Task: estimate the rev-vdW-DF2 result for an adsorbed H atom on the Si-terminated TaSi2(10-12) surface precovered with 19.6 F atoms/nm² (cell cross-section 1.53 nm^2) (remark: the surface itself rearranges; the layer rearranges into a lower form than its reference; an adsorbed state may be short-lived; the layer has a lower arrangement that the search missed; may include a further rebuilding of the surface).
Answer: d(H_ads–Si_surf), shortest 1.68 angstrom and d(H_ads–Ta_surf), shortest 1.84 angstrom